Simulation summary

| Crystal | System | Theory | Remark | O 1s core ionization energy (relative to the vacuum level of the surface with no adsorbate, calibrated using one experimental peak) [eV] | O 1s BE shift from the substrate signal [eV] | O 1s XPS shift due to initial-state effects, measured from the substrate's own peak [eV] | Core-hole screening contribution to the O 1s BE shift relative to the substrate signal [eV] |
|---|---|---|---|---|---|---|---|
| OH-terminated amorphous SiO$_{2}$ (4.1 OH nm⁻²) | surface O atom (bonded to Si, and to Al of the adsorbate; level with the adsorbate-free surface's top heavy atom; one of 2 alike) beside the adsorbed product of the step O-H* + O-AlMe2* → (O)2AlMe* + CH4 (earlier: AlMe3 monomer binds at O-H and loses Me as CH4), surface coverage 0.69 nm⁻² | r²SCAN ΔSCF on r²SCAN+rVV10 geometries | its lab check passed, but had no case like this; one small patch, and a learned potential made the glass; the surface is metastable, as it has a lower form; the product may have lower forms | 537.70 | -0.51 | -0.63 | 0.12 |